| compound | symmetry | case | method | V/N [A^3/atom] |
|---|---|---|---|---|
| FeCo2NiB2 | No. 8 | (010) in-plane biaxial strain of +1% | PBEsol | 9 |